DFT results

crystal; system; method; integrated spin magnetization in the atom's Voronoi volume [electrons]
c-Si; Cd substitutional (Cd_Si), charge +1, spin 3/2, about Td symmetry, nucleus: Si with 4 Si at 2.35 to 2.36 Å, 5.97 Å from the atom with the most spin, mean of 12 alike; r2SCAN on HSE06 geometries; 0.036